{"compound": "borosilicate glass with four B to 15 Si (modelled as Si30B8O72)", "system": "reaction B-O + NH3 → B-NH2 + H-O of one molecule with one B-O bond, at one 1.36 Å bond picked as typical, with the attacked B bonded to 3 O, and the leaving O to 1 B and 1 Si at an angle of 143° to the bond", "method": "PBE0-D3(BJ) on r²SCAN+rVV10 geometries", "remark": "not checked against measurements; the glass is a bond-switching model", "energy of the molecular precursor state relative to the gas-phase molecule plus the empty glass [eV]": -0.82}
{"compound": "Si40C44H60 model of a-SiC:H at 42 at% H", "system": "reaction Si-C + HF → Si-F + H-C of one molecule with one Si-C bond, one 1.9 Å bond, chosen for its low-lying saddle point, between the attacked Si (bonded to 4 C) and the leaving C (bonded to 4 Si, at 86°, 121° and 122° to the bond)", "method": "PBE0-D3(BJ) on r²SCAN+rVV10 geometries", "remark": "not checked against measurements; the glass is a bond-switching model", "energy of the molecular precursor state relative to the gas-phase molecule plus the empty glass [eV]": -0.32}
{"compound": "non-crystalline silicon oxycarbide containing 9 atom % C but no H (simulation cell Si42C10O64)", "system": "reaction Si-O + HCl → Si-Cl + H-O of one molecule with one Si-O bond, at a typical Si–O–Si linkage of 129°, breaking bond 1.66 Å, target Si bonded to 3 O and 1 C, leaving O to 2 Si", "method": "r²SCAN on r²SCAN+rVV10 geometries", "remark": "not checked against measurements; the glass is a bond-switching model", "energy of the molecular precursor state relative to the gas-phase molecule plus the empty glass [eV]": -0.15}
{"compound": "phosphosilicate glass (PSG) with P:Si = 1:8 (Si32P4O74 model)", "system": "reaction P=O + NH3 → P(NH2)-OH of one molecule with one P=O bond, at one 1.45 Å bond picked for a low transition state and for a low product, with the attacked P bonded to 4 O, and the double bond's O to 1 P", "method": "rev-vdW-DF2 on r²SCAN+rVV10 geometries", "remark": "not checked against measurements; the glass is a bond-switching model; other bonds change too", "energy of the molecular precursor state relative to the gas-phase molecule plus the empty glass [eV]": -0.72}
{"compound": "SiBCN glass (H atomic fraction 8%, model stoichiometry Si28B24N54C8H10)", "system": "reaction Si-N + H2 → Si-H + H-N of one molecule with one Si-N bond, single representative site, r(Si–N) = 1.77 Å, 4 N on the attacked Si, 1 B + 2 Si on the leaving N, angles to the bond 110°/130°", "method": "PBE0-D3(BJ) on r²SCAN+rVV10 geometries", "remark": "not checked against measurements; the glass is a bond-switching model; this glass's gap and easiest reactions may be those of defects", "energy of the molecular precursor state relative to the gas-phase molecule plus the empty glass [eV]": -0.20}
{"compound": "SiO2 in non-crystalline form", "system": "reaction Si-O + HBr → Si-Br + H-O of one molecule with one Si-O bond, one representative site, d(Si–O) = 1.6 Å, ∠Si–O–Si = 165°, attacked Si bound to 4 O, leaving O to 2 Si", "method": "r²SCAN on r²SCAN+rVV10 geometries", "remark": "not checked against measurements; a learned potential made the glass", "energy of the molecular precursor state relative to the gas-phase molecule plus the empty glass [eV]": -0.15}
{"compound": "organosilicate glass (SiCOH) with two methyl groups to three Si (modelled as Si27C18O45H54)", "system": "reaction Si-O + NH3 → Si-NH2 + H-O of one molecule with one Si-O bond, at one 1.63 Å bond picked as typical, with the attacked Si bonded to 3 O and 1 C, and the leaving O to 2 Si at an angle of 148° to the bond", "method": "rev-vdW-DF2 on r²SCAN+rVV10 geometries", "remark": "not checked against measurements; the glass is a bond-switching model", "energy of the molecular precursor state relative to the gas-phase molecule plus the empty glass [eV]": -0.09}
{"compound": "organosilicate glass (SiCOH) with 25% of the bridging O atoms replaced by CH2 (Si32C16O48H32 supercell)", "system": "reaction Si-C + HF → Si-F + H-C of one molecule with one Si-C bond, scission of a representative 1.85 Å bond, with 2 O and 2 C around the attacked silicon and 2 H and 2 Si around the leaving carbon, whose other bonds lie 105°, 109° and 118° from it", "method": "r²SCAN+rVV10", "remark": "not checked against measurements; the glass is a bond-switching model", "energy of the molecular precursor state relative to the gas-phase molecule plus the empty glass [eV]": -0.56}
{"compound": "amorphous SiOₓ with x = 1.5 (modelled as Si44O66)", "system": "reaction Si-O + HF → Si-F + H-O of one molecule with one Si-O bond, at one 1.63 Å bond picked as typical, with the attacked Si bonded to 3 O and 1 Si, and the leaving O to 2 Si at an angle of 137° to the bond", "method": "r²SCAN+rVV10", "remark": "not checked against measurements; the glass is a bond-switching model", "energy of the molecular precursor state relative to the gas-phase molecule plus the empty glass [eV]": -0.57}
{"compound": "borophosphosilicate glass (Si28B6P4O75, B:P:Si = 3:2:14)", "system": "reaction Si-O + HF → Si-F + H-O of one molecule with one Si-O bond, one 1.61 Å bond screened for low product energy, nearest neighbours 4 O for the attacked Si and 1 B plus 1 Si for the leaving O, whose bond angle is 130°", "method": "r²SCAN on r²SCAN+rVV10 geometries", "remark": "not checked against measurements; the glass is a bond-switching model", "energy of the molecular precursor state relative to the gas-phase molecule plus the empty glass [eV]": -0.17}
{"compound": "amorphous SiN:H containing 20 at.% hydrogen (modeled as Si44N62H26)", "system": "reaction Si-H + H2O → Si-OH + H2 of one molecule with one Si-H bond, cleavage of one typical 1.47 Å bond between the attacked Si (bonded to 1 H, 3 N) and H (bonded to 1 Si)", "method": "rev-vdW-DF2 on r²SCAN+rVV10 geometries", "remark": "not checked against measurements; the glass is a bond-switching model", "energy of the molecular precursor state relative to the gas-phase molecule plus the empty glass [eV]": -0.73}
{"compound": "MgSiO3 in non-crystalline form", "system": "reaction Si-O + NH3 → Si-NH2 + H-O of one molecule with one Si-O bond, at a representative 1.61 Å Si–O bond, attacked Si coordinated by 4 O, leaving O by 1 Si and 3 Mg at 82°, 99° and 113° to the bond", "method": "PBE0-D3(BJ) on r²SCAN+rVV10 geometries", "remark": "not checked against measurements; a learned potential made the glass; other bonds change too; the search is unsure in glasses with a metal", "energy of the molecular precursor state relative to the gas-phase molecule plus the empty glass [eV]": 0.74}
{"compound": "Zn2SiO4 in non-crystalline form", "system": "reaction Zn-O + H2O → Zn-OH + H-O of one molecule with one Zn-O bond, at one 2.09 Å bond picked for a low product, with the attacked Zn bonded to 4 O, and the leaving O to 1 Si and 2 Zn at angles of 97° and 137° to the bond", "method": "PBE0-D3(BJ) on r²SCAN+rVV10 geometries", "remark": "not checked against measurements; a learned potential made the glass; the search is unsure in glasses with a metal", "energy of the molecular precursor state relative to the gas-phase molecule plus the empty glass [eV]": -0.99}
{"compound": "methylated silica glass (SiCOH) with three Si atoms per methyl group (simulation cell Si30C10O55H30)", "system": "reaction Si-O + NH3 → Si-NH2 + H-O of one molecule with one Si-O bond, one representative site, d(Si–O) = 1.61 Å, ∠Si–O–Si = 132°, attacked Si bound to 4 O, leaving O to 2 Si", "method": "PBE0-D3(BJ) on r²SCAN+rVV10 geometries", "remark": "not checked against measurements; the glass is a bond-switching model", "energy of the molecular precursor state relative to the gas-phase molecule plus the empty glass [eV]": -0.32}
{"compound": "amorphous hydrogenated silicon carbonitride (a-SiCN:H) containing 21 at.% hydrogen (Si46N32C26H28 model)", "system": "reaction Si-H + HF → Si-F + H2 of one molecule with one Si-H bond, at one 1.47 Å Si–H bond selected for a low transition-state energy, attacked Si coordinated by 1 H, 2 N and 1 C, leaving H by 1 Si", "method": "r²SCAN on r²SCAN+rVV10 geometries", "remark": "not checked against measurements; the glass is a bond-switching model; this glass's gap and easiest reactions may be those of defects", "energy of the molecular precursor state relative to the gas-phase molecule plus the empty glass [eV]": -0.01}
{"compound": "amorphous hydrogenated silicon carbonitride (a-SiCN:H) containing 39 at.% hydrogen (Si36N22C28H54 model)", "system": "reaction Si-H + HF → Si-F + H2 of one molecule with one Si-H bond, at one 1.5 Å bond picked for a low product, with the attacked Si bonded to 1 H, 2 N and 1 C, and the leaving H to 1 Si", "method": "r²SCAN+rVV10", "remark": "not checked against measurements; the glass is a bond-switching model", "energy of the molecular precursor state relative to the gas-phase molecule plus the empty glass [eV]": -0.41}
{"compound": "a-Si:H with 10 at.% H (H12Si108 model)", "system": "reaction Si-H + H2O → Si-OH + H2 of one molecule with one Si-H bond, at one 1.5 Å bond picked for a low transition state, with the attacked Si bonded to H at 1.50, Si at 2.30, Si at 2.32 and Si at 2.32 Å, and the leaving H to 1 Si", "method": "rev-vdW-DF2 on r²SCAN+rVV10 geometries", "remark": "not checked against measurements; a learned potential made the glass; some cells of the glass have a lower form", "energy of the molecular precursor state relative to the gas-phase molecule plus the empty glass [eV]": -0.48}
{"compound": "amorphous sp² network of BN", "system": "reaction B-N + H2 → B-H + H-N of one molecule with one B-N bond, single 1.48 Å bond picked for low TS energy, attacked B 3-fold coordinated by N, leaving N 3-fold coordinated by B with its other bonds at 102° and 143° to this one", "method": "r²SCAN+rVV10", "remark": "not checked against measurements; the glass is a bond-switching model", "energy of the molecular precursor state relative to the gas-phase molecule plus the empty glass [eV]": -0.18}
{"compound": "Si4O5N2 in non-crystalline form", "system": "reaction Si-N + H2O → Si-OH + H-N of one molecule with one Si-N bond, at one 1.84 Å bond picked for a low transition state and for a low product, with the attacked Si bonded to 3 O and 1 N, and the leaving N to 3 Si at angles of 110° and 142° to the bond", "method": "r²SCAN+rVV10", "remark": "not checked against measurements; a learned potential made the glass", "energy of the molecular precursor state relative to the gas-phase molecule plus the empty glass [eV]": -0.25}
{"compound": "fluorinated silicate glass (SiOF) containing 7 at.% F (Si36F8O68 cell)", "system": "reaction Si-F + HF → Si-F + HF of one molecule with one Si-F bond, cleavage of one typical 1.59 Å bond between the attacked Si (bonded to 1 F, 3 O) and F (bonded to 1 Si)", "method": "r²SCAN+rVV10", "remark": "not checked against measurements; the glass is a bond-switching model", "energy of the molecular precursor state relative to the gas-phase molecule plus the empty glass [eV]": -0.50}
{"compound": "amorphous SiO2 (OH/Si = 1/6, modeled as Si36O75H6)", "system": "reaction Si-OH + HF → Si-F + H2O of one molecule with one Si-OH bond, for cleavage of one typical Si–O bond of length 1.61 Å, Si center bound to 4 O, departing O bound to 1 H and 1 Si, Si–O–H angle 119°", "method": "r²SCAN+rVV10", "remark": "not checked against measurements; the glass is a bond-switching model", "energy of the molecular precursor state relative to the gas-phase molecule plus the empty glass [eV]": -0.43}
{"compound": "SiOCN glass (H atomic fraction 11%, model stoichiometry Si40O40N18C10H14)", "system": "reaction Si-C + NH3 → Si-NH2 + H-C of one molecule with one Si-C bond, at one 1.98 Å bond picked for a low transition state and for a low product, with the attacked Si bonded to 2 O, 1 N and 1 C, and the leaving C to 2 H and 2 Si at angles of 97°, 109° and 140° to the bond", "method": "rev-vdW-DF2 on r²SCAN+rVV10 geometries", "remark": "not checked against measurements; the glass is a bond-switching model; other bonds change too", "energy of the molecular precursor state relative to the gas-phase molecule plus the empty glass [eV]": -0.28}
{"compound": "Si22C22O33H66 supercell representing low-k OSG (SiCOH) with one terminal methyl per Si", "system": "reaction Si-CH3 + H2 → Si-H + CH4 of one molecule with one Si-CH3 bond, scission of a representative 1.84 Å bond, with 3 O and 1 C around the attacked silicon and 3 H and 1 Si around the leaving carbon, whose other bonds lie 110°, 111° and 113° from it", "method": "r²SCAN on r²SCAN+rVV10 geometries", "remark": "not checked against measurements; the glass is a bond-switching model", "energy of the molecular precursor state relative to the gas-phase molecule plus the empty glass [eV]": 0.06}
{"compound": "amorphous Ta2O5", "system": "reaction Ta-O + H2O → Ta-OH + H-O of one molecule with one Ta-O bond, at one 2.06 Å bond picked for a low transition state, with the attacked Ta bonded to 5 O, and the leaving O to 2 Ta at an angle of 139° to the bond", "method": "rev-vdW-DF2 on r²SCAN+rVV10 geometries", "remark": "not checked against measurements; a learned potential made the glass; other bonds change too; the search is unsure in glasses with a metal", "energy of the molecular precursor state relative to the gas-phase molecule plus the empty glass [eV]": -0.64}
{"compound": "amorphous Hf2Si2O5N2", "system": "reaction Si-O + HF → Si-F + H-O of one molecule with one Si-O bond, at one 1.59 Å bond picked as typical, with the attacked Si bonded to 2 O and 2 N, and the leaving O to 1 Si and 1 Hf at an angle of 171° to the bond", "method": "r²SCAN+rVV10", "remark": "not checked against measurements; a learned potential made the glass; other bonds change too; the search is unsure in glasses with a metal", "energy of the molecular precursor state relative to the gas-phase molecule plus the empty glass [eV]": -0.89}
{"compound": "Al2O3 in non-crystalline form", "system": "reaction Al-O + H2S → Al-SH + H-O of one molecule with one Al-O bond, one 1.88 Å bond screened for low saddle-point and product energies, nearest neighbours 5 O for the attacked Al and 3 Al for the leaving O, whose remaining bonds lie 94° and 131° from this one", "method": "rev-vdW-DF2 on r²SCAN+rVV10 geometries", "remark": "not checked against measurements; a learned potential made the glass; other bonds change too; the search is unsure in glasses with a metal", "energy of the molecular precursor state relative to the gas-phase molecule plus the empty glass [eV]": 0.62}
{"compound": "amorphous Si2N2O", "system": "reaction Si-N + HF → Si-F + H-N of one molecule with one Si-N bond, at one 1.75 Å bond picked as typical, with the attacked Si bonded to 4 N, and the leaving N to 3 Si at angles of 109° and 121° to the bond", "method": "rev-vdW-DF2 on r²SCAN+rVV10 geometries", "remark": "not checked against measurements; a learned potential made the glass", "energy of the molecular precursor state relative to the gas-phase molecule plus the empty glass [eV]": -0.33}
{"compound": "ZrSiO4 in non-crystalline form", "system": "reaction Si-O + H2O → Si-OH + H-O of one molecule with one Si-O bond, for cleavage of one typical Si–O bond of length 1.67 Å, Si center bound to 4 O, departing O bound to 1 Si and 2 Zr, angles at O of 126° and 129° to the bond", "method": "r²SCAN on r²SCAN+rVV10 geometries", "remark": "not checked against measurements; a learned potential made the glass; other bonds change too; the search is unsure in glasses with a metal", "energy of the molecular precursor state relative to the gas-phase molecule plus the empty glass [eV]": -0.91}
{"compound": "TiO2 in non-crystalline form", "system": "reaction Ti-O + NH3 → Ti-NH2 + H-O of one molecule with one Ti-O bond, scission of one 1.79 Å bond chosen for its low-energy product, with 5 O around the attacked titanium and 2 Ti subtending 138° at the leaving oxygen", "method": "PBE0-D3(BJ) on r²SCAN+rVV10 geometries", "remark": "not checked against measurements; a learned potential made the glass; other bonds change too; the search is unsure in glasses with a metal", "energy of the molecular precursor state relative to the gas-phase molecule plus the empty glass [eV]": -0.81}
{"compound": "amorphous As2Se3", "system": "reaction As-Se + H2O → As-OH + H-Se of one molecule with one As-Se bond, at one 2.52 Å bond picked for a low transition state, with the attacked As bonded to 3 Se, and the leaving Se to 2 As at an angle of 87° to the bond", "method": "r²SCAN on r²SCAN+rVV10 geometries", "remark": "not checked against measurements; a learned potential made the glass; includes a lasting rearrangement of the glass", "energy of the molecular precursor state relative to the gas-phase molecule plus the empty glass [eV]": 0.04}